DFT results

OH-terminated monoclinic HfO2(-111) (2.3 terminal and 2.3 bridging OH nm⁻²), reaction MoO2Cl2 → MoO2Cl* + Cl* at a full inhibitor layer of butanethiol (bound by BuSH + OH* → C4H9S* + H2O; 3.8 per nm²), less one molecule per cell,, simulation cell cross-section 1.31 nm²
functional: r²SCAN+rVV10
remark: not checked against measurements; in the adsorbed product the ligand only bridges to the surface
reaction energy to the adsorbed products, relative to the separated reactants: -1.90 eV